{"formula": "AlPt6La2Si", "sg": "Pmmn", "xc": "r²SCAN", "5d orbital population per La atom (occupied states)": 1.9, "DOS-weighted average of E − EF over occupied La 5d states [eV]": -3.36, "4f orbital population per La atom (occupied states)": 0.2, "DOS-weighted average of E − EF over occupied La 4f states [eV]": -2.69, "5d orbital population per Pt atom (occupied states)": 9.0, "DOS-weighted average of E − EF over occupied Pt 5d states [eV]": -3.65}
{"formula": "ZnRu5Zr2Si2", "sg": "P4/mbm", "xc": "r²SCAN", "4d orbital population per Zr atom (occupied states)": 2.9, "DOS-weighted average of E − EF over occupied Zr 4d states [eV]": -2.57, "4d orbital population per Ru atom (occupied states)": 7.5, "DOS-weighted average of E − EF over occupied Ru 4d states [eV]": -2.46, "3d orbital population per Zn atom (occupied states)": 9.9, "DOS-weighted average of E − EF over occupied Zn 3d states [eV]": -6.72}
{"formula": "PbPtP2O8", "sg": "C2/m", "xc": "r²SCAN", "3p orbital population per P atom (occupied states)": 1.1, "centre of gravity of the occupied P 3p states with respect to the top of the valence band [eV]": -5.87, "2p orbital population per O atom (occupied states)": 5.0, "centre of gravity of the occupied O 2p states with respect to the top of the valence band [eV]": -3.81}
{"formula": "IrGe13Si17P", "sg": "Pm", "xc": "r²SCAN", "5d orbital population per Ir atom (occupied states)": 8.1, "DOS-weighted average of E − EF over occupied Ir 5d states [eV]": -3.08, "4s orbital population per Ge atom (occupied states)": 1.3, "DOS-weighted average of E − EF over occupied Ge 4s states [eV]": -9.49, "4p orbital population per Ge atom (occupied states)": 2.7, "DOS-weighted average of E − EF over occupied Ge 4p states [eV]": -3.92}
{"formula": "PuY3Cs3O8", "sg": "R-3m", "xc": "r2SCAN+U", "5p orbital population per Cs atom (occupied states)": 5.9, "centre of gravity of the occupied Cs 5p states with respect to the top of the valence band [eV]": -8.76, "4d orbital population per Y atom (occupied states)": 1.2, "centre of gravity of the occupied Y 4d states with respect to the top of the valence band [eV]": -2.77, "6d orbital population per Pu atom (occupied states)": 1.5, "centre of gravity of the occupied Pu 6d states with respect to the top of the valence band [eV]": -3.23}
{"formula": "AlAg5F8", "sg": "I-4", "xc": "r²SCAN", "4d orbital population per Ag atom (occupied states)": 9.9, "centre of gravity of the occupied Ag 4d states with respect to the top of the valence band [eV]": -1.62, "3p orbital population per Al atom (occupied states)": 0.5, "centre of gravity of the occupied Al 3p states with respect to the top of the valence band [eV]": -5.38, "2p orbital population per F atom (occupied states)": 5.7, "centre of gravity of the occupied F 2p states with respect to the top of the valence band [eV]": -4.40}
{"formula": "RhLaSi", "sg": "P2_1/c", "xc": "r²SCAN", "3p orbital population per Si atom (occupied states)": 2.8, "DOS-weighted average of E − EF over occupied Si 3p states [eV]": -2.86}
{"formula": "BiRh2Zr2Sb", "sg": "Pm", "xc": "r²SCAN", "6p orbital population per Bi atom (occupied states)": 3.6, "centre of gravity of the occupied Bi 6p states with respect to the top of the valence band [eV]": -3.15, "5s orbital population per Sb atom (occupied states)": 1.5, "centre of gravity of the occupied Sb 5s states with respect to the top of the valence band [eV]": -9.97, "5p orbital population per Sb atom (occupied states)": 3.6, "centre of gravity of the occupied Sb 5p states with respect to the top of the valence band [eV]": -3.31}
{"formula": "AcCdBiO", "sg": "P4/nmm", "xc": "r2SCAN+rVV10", "6d orbital population per Ac atom (occupied states)": 1.3, "centre of gravity of the occupied Ac 6d states with respect to the top of the valence band [eV]": -4.16, "5f orbital population per Ac atom (occupied states)": 0.4, "centre of gravity of the occupied Ac 5f states with respect to the top of the valence band [eV]": -3.66, "4d orbital population per Cd atom (occupied states)": 10, "centre of gravity of the occupied Cd 4d states with respect to the top of the valence band [eV]": -9.44}
{"formula": "TlCuSe", "sg": "P4/nmm", "xc": "r2SCAN+rVV10", "6s orbital population per Tl atom (occupied states)": 1.8, "centre of gravity of the occupied Tl 6s states with respect to the top of the valence band [eV]": -5.75, "6p orbital population per Tl atom (occupied states)": 1.1, "3d orbital population per Cu atom (occupied states)": 9.8, "centre of gravity of the occupied Cu 3d states with respect to the top of the valence band [eV]": -2.42, "4p orbital population per Se atom (occupied states)": 4.7}
{"formula": "Cs2HgCl", "sg": "Cmcm", "xc": "r2SCAN+rVV10", "5p orbital population per Cs atom (occupied states)": 6.0, "DOS-weighted average of E − EF over occupied Cs 5p states [eV]": -10.75, "5d orbital population per Hg atom (occupied states)": 10, "DOS-weighted average of E − EF over occupied Hg 5d states [eV]": -7.78, "3p orbital population per Cl atom (occupied states)": 5.8, "DOS-weighted average of E − EF over occupied Cl 3p states [eV]": -5.15}
{"formula": "langasite-type NbAl3Sr3Si2O14", "xc": "r²SCAN", "3p orbital population per Al atom (occupied states)": 0.7, "centre of gravity of the occupied Al 3p states with respect to the top of the valence band [eV]": -3.37, "4d orbital population per Nb atom (occupied states)": 2.5, "centre of gravity of the occupied Nb 4d states with respect to the top of the valence band [eV]": -3.37, "3p orbital population per Si atom (occupied states)": 0.9, "centre of gravity of the occupied Si 3p states with respect to the top of the valence band [eV]": -3.87}
{"formula": "Ga2Zn3Sc3", "sg": "Cmcm", "xc": "r²SCAN", "3d orbital population per Sc atom (occupied states)": 1.9, "DOS-weighted average of E − EF over occupied Sc 3d states [eV]": -1.61, "3d orbital population per Zn atom (occupied states)": 9.9, "DOS-weighted average of E − EF over occupied Zn 3d states [eV]": -7.49, "4s orbital population per Ga atom (occupied states)": 1.4, "DOS-weighted average of E − EF over occupied Ga 4s states [eV]": -6.82}
{"formula": "CrSr3Sb2O9", "sg": "P-3m1", "xc": "r2SCAN+U", "3d orbital population per Cr atom (occupied states)": 4.1, "DOS-weighted average of E − EF over occupied Cr 3d states [eV]": -3.92, "5s orbital population per Sb atom (occupied states)": 0.8, "DOS-weighted average of E − EF over occupied Sb 5s states [eV]": -9.61, "5p orbital population per Sb atom (occupied states)": 1.1, "DOS-weighted average of E − EF over occupied Sb 5p states [eV]": -7.72}
{"formula": "Na5P3O10 (sodium tripolyphosphate)", "sg": "C2/c", "xc": "r²SCAN", "3p orbital population per P atom (occupied states)": 1.1, "centre of gravity of the occupied P 3p states with respect to the top of the valence band [eV]": -4.82, "2p orbital population per O atom (occupied states)": 5.1, "centre of gravity of the occupied O 2p states with respect to the top of the valence band [eV]": -2.42}
{"formula": "Mg23La6", "sg": "Fm-3m", "xc": "r²SCAN", "5d orbital population per La atom (occupied states)": 2.8, "DOS-weighted average of E − EF over occupied La 5d states [eV]": -1.09, "4f orbital population per La atom (occupied states)": 0.1, "DOS-weighted average of E − EF over occupied La 4f states [eV]": -0.71}
{"formula": "FeMo2Ta3", "sg": "P4/mmm", "xc": "r²SCAN", "5d orbital population per Ta atom (occupied states)": 3.9, "DOS-weighted average of E − EF over occupied Ta 5d states [eV]": -2.37, "4d orbital population per Mo atom (occupied states)": 5.4, "DOS-weighted average of E − EF over occupied Mo 4d states [eV]": -2.19, "3d orbital population per Fe atom (occupied states)": 6.8, "DOS-weighted average of E − EF over occupied Fe 3d states [eV]": -2.19}
{"formula": "Hf3Ni4Ge4", "sg": "Immm", "xc": "r²SCAN", "4p orbital population per Ge atom (occupied states)": 3.2, "DOS-weighted average of E − EF over occupied Ge 4p states [eV]": -4.05}
{"formula": "Rh2MgY", "sg": "Fm-3m", "xc": "r²SCAN", "4d orbital population per Y atom (occupied states)": 2.2, "DOS-weighted average of E − EF over occupied Y 4d states [eV]": -2.53, "4d orbital population per Rh atom (occupied states)": 8.6, "DOS-weighted average of E − EF over occupied Rh 4d states [eV]": -2.02}
{"formula": "InAu2Mg2Sr", "sg": "P-3m1", "xc": "r²SCAN", "5d orbital population per Au atom (occupied states)": 9.8, "DOS-weighted average of E − EF over occupied Au 5d states [eV]": -4.91, "5s orbital population per In atom (occupied states)": 1.6, "DOS-weighted average of E − EF over occupied In 5s states [eV]": -5.77, "5p orbital population per In atom (occupied states)": 3.3, "DOS-weighted average of E − EF over occupied In 5p states [eV]": -2.82}
{"formula": "Sc3Au2", "sg": "P4/mbm", "xc": "r²SCAN", "3d orbital population per Sc atom (occupied states)": 1.8, "DOS-weighted average of E − EF over occupied Sc 3d states [eV]": -1.68, "5d orbital population per Au atom (occupied states)": 9.5, "DOS-weighted average of E − EF over occupied Au 5d states [eV]": -5.20}
{"formula": "SrCa3N2Br2", "sg": "Pm", "xc": "r²SCAN", "2p orbital population per N atom (occupied states)": 4.9, "centre of gravity of the occupied N 2p states with respect to the top of the valence band [eV]": -0.40, "4p orbital population per Br atom (occupied states)": 5.7, "centre of gravity of the occupied Br 4p states with respect to the top of the valence band [eV]": -3.97}
{"formula": "SnIr2RuSc4", "sg": "R-3m", "xc": "r²SCAN", "5s orbital population per Sn atom (occupied states)": 1.4, "DOS-weighted average of E − EF over occupied Sn 5s states [eV]": -8.36, "5p orbital population per Sn atom (occupied states)": 3.1, "DOS-weighted average of E − EF over occupied Sn 5p states [eV]": -3.31}
{"formula": "Au7Cu3Pd", "sg": "P3m1", "xc": "r²SCAN", "4d orbital population per Pd atom (occupied states)": 9.5, "DOS-weighted average of E − EF over occupied Pd 4d states [eV]": -2.47, "3d orbital population per Cu atom (occupied states)": 9.8, "DOS-weighted average of E − EF over occupied Cu 3d states [eV]": -2.26, "5d orbital population per Au atom (occupied states)": 9.8, "DOS-weighted average of E − EF over occupied Au 5d states [eV]": -4.40}
{"formula": "TlSi3As3", "sg": "Pbam", "xc": "r2SCAN+rVV10", "4p orbital population per As atom (occupied states)": 3.5, "centre of gravity of the occupied As 4p states with respect to the top of the valence band [eV]": -3.60}
{"formula": "LaRb3F7", "sg": "Cm", "xc": "r²SCAN", "2p orbital population per F atom (occupied states)": 5.6, "DOS-weighted average of E − EF over occupied F 2p states [eV]": -1.25}
{"formula": "C6H4Cl2CuN2S", "sg": "P2_1/m", "xc": "r2SCAN+rVV10", "1s orbital population per H atom (occupied states)": 0.7, "centre of gravity of the occupied H 1s states with respect to the top of the valence band [eV]": -5.72, "3p orbital population per S atom (occupied states)": 3.1, "centre of gravity of the occupied S 3p states with respect to the top of the valence band [eV]": -4.70, "3p orbital population per Cl atom (occupied states)": 5.6, "centre of gravity of the occupied Cl 3p states with respect to the top of the valence band [eV]": -1.85}
{"formula": "Sn2Pt2Ba", "sg": "P2_1/m", "xc": "r²SCAN", "5p orbital population per Ba atom (occupied states)": 6.0, "DOS-weighted average of E − EF over occupied Ba 5p states [eV]": -13.44, "5d orbital population per Pt atom (occupied states)": 9.2, "DOS-weighted average of E − EF over occupied Pt 5d states [eV]": -3.26, "5s orbital population per Sn atom (occupied states)": 1.5, "DOS-weighted average of E − EF over occupied Sn 5s states [eV]": -7.52}
{"formula": "K3As11", "sg": "Pbcn", "xc": "r2SCAN+rVV10", "3p orbital population per K atom (occupied states)": 6.0, "centre of gravity of the occupied K 3p states with respect to the top of the valence band [eV]": -13.98, "4s orbital population per As atom (occupied states)": 1.7, "centre of gravity of the occupied As 4s states with respect to the top of the valence band [eV]": -10.26, "4p orbital population per As atom (occupied states)": 3.4, "centre of gravity of the occupied As 4p states with respect to the top of the valence band [eV]": -2.70}
{"formula": "Al6ScLa", "sg": "P-6m2", "xc": "r²SCAN", "5d orbital population per La atom (occupied states)": 2.8, "DOS-weighted average of E − EF over occupied La 5d states [eV]": -2.20, "4f orbital population per La atom (occupied states)": 0.1, "DOS-weighted average of E − EF over occupied La 4f states [eV]": -1.34, "3d orbital population per Sc atom (occupied states)": 1.9, "DOS-weighted average of E − EF over occupied Sc 3d states [eV]": -1.59}
{"formula": "RbCuSb2Se4·H2O", "sg": "Pnma", "xc": "r²SCAN", "5p orbital population per Sb atom (occupied states)": 2.2, "centre of gravity of the occupied Sb 5p states with respect to the top of the valence band [eV]": -3.73, "2p orbital population per O atom (occupied states)": 5.0, "centre of gravity of the occupied O 2p states with respect to the top of the valence band [eV]": -6.55, "1s orbital population per H atom (occupied states)": 0.4, "centre of gravity of the occupied H 1s states with respect to the top of the valence band [eV]": -9.28}
{"formula": "Al5Mn2Y", "sg": "I4/mmm", "xc": "r²SCAN", "4d orbital population per Y atom (occupied states)": 2.7, "DOS-weighted average of E − EF over occupied Y 4d states [eV]": -2.23, "3d orbital population per Mn atom (occupied states)": 5.8, "DOS-weighted average of E − EF over occupied Mn 3d states [eV]": -2.56, "3p orbital population per Al atom (occupied states)": 2.2, "DOS-weighted average of E − EF over occupied Al 3p states [eV]": -3.25}